- Si2N2O (amorphous, surface groups per nm²: 1.7 NH2, 3.4 OH, 3.4 NH), etch step (*N)(*O)2Si(NH2) + HF(g) + H2O(g) → (*N)(*O)2SiF + H2O(g) + NH3(g) (HF replacing NH2, with H2O as the proton's relay), at the Si atom initially bonded to two O (1.63, 1.64 Å) and two N (1.71, 1.72 Å), 1.71 Å bond cleaved, 1.18 nm² surface cell: rev-vdW-DF2//r2SCAN+rVV10 (remark: not checked against measurements; one patch of a glass that a learned potential made; one site of one small amorphous model; the surface is metastable, as it has a lower form) total binding energy of the two coadsorbed reactants relative to the free molecules and surface (negative if bound) -1.38 eV